Calculated properties

Calculations on TiLaNO2 (Pmma) with PBEsol yield a volume of 12.1 Å³ per atom.